First-principles data

According to PBE+D3(BJ), 2H-WSSe (P63mc) (+1.5% shear strain between [1-100] and [11-20]) has a static dielectric constant of 12.6.
According to PBE, Cd2BaP2 (P-3m1) (-0.8% biaxial strain in the (0001) plane) (remark: doubtful) has a static dielectric constant of 23.3.
According to PBEsol, wurtzite ZnTe (remark: doubtful) has a static dielectric constant of 11.0. In experiments on ZnTe (zincblende, F-43m), the static permittivity is 10.4.
At the PBE level, ZnMgO2 (R-3m) shows a static dielectric constant of 18.3.
According to PBEsol, Al3GaN4 (P-43m) (-3% biaxial strain in the (001) plane, other dimensions held) has a static dielectric constant of 8.3.
According to PBEsol, wurtzite BeS (P63mc) has a static dielectric constant of 7.2.
According to PBEsol, Al4PAs3 (Pmm2) (+3% biaxial strain in the (001) plane, other dimensions held) (remark: doubtful) has a static dielectric constant of 11.9.
According to PBE, HfZrO4 (P-4m2) (+1% uniaxial strain along [001]) has a static dielectric constant of 175.6. When Hf0.5Zr0.5O2 (alloy) is measured, the static permittivity is 61 (10 nm film, 1 kHz, zero bias, oxygen-deficient (0.1 s ozone dose), mixed orthorhombic/tetragonal, small-signal capacitance).
According to PBE+D3(BJ), MoWS2Se2 (P-6m2) (-0.5% biaxial strain in the (0001) plane) (remark: doubtful) has a static dielectric constant of 13.5.
According to LDA, NaCl-type AgCl (+1% biaxial strain in the (001) plane) has a static dielectric constant of 12.0. Measurements on unstrained AgCl (rock salt (B1), Fm-3m) find a static permittivity of 12.3 (at 1 MHz).
At the PBEsol level, Al2O3 (C2/c) shows a static dielectric constant of 6.6. Experiment gives Al2O3 (phase not stated) a static permittivity of 10 (approximate).
According to PW91+U, TiSiO4 (Cmmm) has a static dielectric constant of 24.3. When Ti0.5Si0.5O2 (alloy) is measured, the static permittivity is 23 (sol-gel film calcined at 600 C, 0.5 kHz to 13 MHz, approximate).